Calculated properties

ζ′-Au₅Sn by optB88-vdW -> density of states within about 0.2 eV of the Fermi level 0.285 states/eV per atom
Ti₄RhPd (P4/mmm) by mBEEF -> volume 15.4 Å³/atom
Al4GeSb2Te (I-42m) by hybrid DFT (HSE06) -> volume 28.1 Å³/atom
MnP-type PtGe (Pnma) by r2SCAN+SOC -> density of states within about 0.2 eV of the Fermi level 0.244 states/eV per atom